Calculated properties

r²SCAN+rVV10 run on Ge(100)-(2×1), with one SH and one H on each dimer, and every SH on the same side of the row, etch step (*Ge)2(*GeH)Ge(SH) + HF(g) + HF(g) → (*Ge)2GeF(SH) + *GeH2 + HF(g) (HF breaking the Ge-Ge dimer bond, with a second HF as the proton's relay), at a site where one Ge atom starts bonded to S at 2.26, Ge at 2.45, Ge at 2.46, Ge at 2.50 Å, 1.28 nm² cell (remark: the relay never takes the proton) finished: zero-point correction to the activation barrier from the adsorbed state = -0.11 eV, zero-point correction to the apparent activation barrier, measured from the separated reactants = 0.01 eV